First-principles data

* wurtzite AlN, complex of substitutional Sc on the Al site and substitutional Be on the Al site, charge -1, atom: Sc with 5 N at 2.01 to 2.82 Å, part of the defect: r²SCAN Bader charge of Sc (ground state) 1.85 e
* amorphous Ga-Zn oxide (Ga:Zn = 2:1), Zn atom (bonded to 4 O at 1.90 to 2.00 Å), defect-free, quenched sample 5: r²SCAN with semicore states (remark: such values missed their lab check; a learned potential made the glass) quadrupole coupling C_Q of ⁶⁷Zn -13.6 MHz
* (0001)-oriented α-Al2O3 with a hydroxylated surface (15.3 bridging OH sites/nm²), band of the bend of OH bonded to two Al and Ru (mixed with the bend of OH bonded to two Al; the highest in wavenumber of 3 such; one mode per cell) at the reacting site after the step O-H* + RuCp2 → O-Ru(C5H5)* + CpH, simulation cell of 1.4 nm²: r²SCAN+rVV10 (remark: not checked against measurements; the product may have lower forms) infrared intensity (per cell, field normal to the surface) 17 km/mol
* gaseous Ti(NCO)4, name: tetrakis(isocyanato)titanium: binary-encounter-Bethe (BEB) theory on G0W0 levels//ωB97X-D3(BJ) (remark: not checked against measurements) total electron-impact ionization cross section at 12 eV 0.169 Å², total electron-impact ionization cross section at 15 eV 1.71 Å², total electron-impact ionization cross section at 20 eV 5.46 Å², total electron-impact ionization cross section at 30 eV 12.1 Å², total electron-impact ionization cross section at 50 eV 18.6 Å², total electron-impact ionization cross section at 70 eV 20.8 Å²
* MgO (Fm-3m), Re on Mg's site, charge +2, spin 3/2, about Oh symmetry, nucleus: O with 1 Re at 2.04 Å and 5 Mg at 2.15 to 2.22 Å, 2.04 Å from the atom with the most spin, mean of 6 alike: HSE06 net p spin on the atom (in its PAW sphere) 0.060 electrons
* amorphous Ga-Zn oxide (Ga:Zn = 1:2), Zn atom (with a share of the trapped electrons; neighbours O at 1.98, 2.10 and 2.16 Å; nearest metal Zn at 2.37 Å; 3.68 Å from the defect) at interstitial H (charge -1; as a hydroxyl; nearest metals Ga at 2.3 Å, Zn at 2.4 Å, Ga at 2.6 Å, Ga at 2.7 Å and Zn at 2.8 Å): LAK on r²SCAN geometries (remark: such values missed their lab check; a learned potential made the glass; it may ionize in a larger cell; metals trap two of the electrons, and in HSE06 such forms are almost never as stable as charge +1) quadrupole coupling C_Q of ⁶⁷Zn -21.7 MHz, field-gradient asymmetry η 0.63
* diamond cubic Si, complex of substitutional Se and substitutional B, net magnetization 0 μB (q = +1), 1 μB (q = 0): HSE06 + one-dimensional multiphonon theory (remark: from an extrapolated curve; other routes probably dominate; such values missed their lab check badly, and real capture can be far faster) direct multiphonon capture cross-section at 300 K (electron capture at charge +1) 9.5e-17 cm², direct multiphonon capture cross-section at 150 K (electron capture at charge +1) 5.2e-17 cm², direct multiphonon capture cross-section at 450 K (electron capture at charge +1) 2e-16 cm², direct multiphonon capture coefficient at 300 K (electron capture at charge +1) 2e-09 cm³/s, activation energy of the capture cross-section near 300 K (electron capture at charge +1) 0.04 eV
* TaN(100) (cubic, clean, distorted), surface Ta atom (bonded to 5 N, and to I of the adsorbate; 0.5 Å below the adsorbate-free surface's top heavy atom; one of 4 alike) beside intact adsorbed HfI4, surface concentration Γ = 0.65 nm⁻²: r²SCAN+rVV10 (remark: the thin slab distorts; the surface is metastable, as it has a lower form) shortest bond length Ta-N 2.21 Å, longest bond length Ta-N 2.30 Å, bond length Ta-I (to the adsorbate) 2.88 Å
* the gas-phase dissociative electron attachment e⁻ + GeMe3(NHMe) → GeMe3 + NHMe⁻: CCSD(T)//ωB97X-D3(BJ) (remark: not checked against measurements) thermochemical threshold energy at 0 K 3.15 eV
* gas-phase reaction MoH2Cp2 + Si(NH2)(OSiH3)3 → MoH(NH2)Cp2 + SiH(OSiH3)3, second reactant: a molecular model of an amino group on oxide; surface modeled: silicon oxynitride: ωB97X-D3(BJ) reaction entropy at 298 K and 1 bar -7.9 J/(mol K), zero-point contribution to the reaction enthalpy 3.3 kJ/mol
* initially clean Al(111) with 21.8 O atoms added per nm², recoil ejection of O from the surface, primary knock-on atom O in the topmost position, 3 O–Al bonds to the slab, directed along the normal toward vacuum, 0.83 nm² cell, 0 K: r²SCAN (remark: this method missed its lab check on differences between elements' cohesive energies) frozen-atom removal energy (to take neutral O far away with every atom frozen) 9.56 eV
* ZrB2 (P6/mmm), Pt at an interstitial site: PBEsol on r²SCAN geometries (remark: not checked against measurements; may not be converged with the cell's size; it pushes an atom of B off its site) solution energy (against bulk Pt) 7.43 eV